[GGA-PBEsol] SnSiGe₂ (space group P3m1): density of states within about 0.4 eV of the Fermi level = 0.106 states/eV per atom
[r2SCAN+SOC] Pt3Al (space group P4/mbm), Ga substituting for Al, 1 in 8: density of states within about 0.4 eV of the Fermi level = 0.521 states/eV per atom
[GGA-PBEsol] Fe₄Pd₅ (space group I4/mmm): density of states within about 0.4 eV of the Fermi level = 0.954 states/eV per atom, spin polarisation near the Fermi level = -55.40 %, largest spin moment on one atom = 2.941 μB
[HSE12] Co₂Ni₂Ge₃Si₅ (space group Cm): density of states within about 0.4 eV of the Fermi level = 0.149 states/eV per atom
[r²SCAN] Y₄InS₂ (space group P2₁/m): density of states within about 0.4 eV of the Fermi level = 0.585 states/eV per atom
[r²SCAN] Hf2AuSi2 (space group P4/mbm): density of states within about 0.4 eV of the Fermi level = 0.370 states/eV per atom
[HSE] Cd₂Sn₄Se₅S (space group Cmmm): density of states within about 0.4 eV of the Fermi level = 0.054 states/eV per atom
[r²SCAN] Ti₄Mn₁₆Al₃Ga (space group P-43m): density of states within about 0.4 eV of the Fermi level = 1.151 states/eV per atom, energy of mixing from TiMn4Al and TiMn4Ga in the F-43m structure = -0.480 meV/atom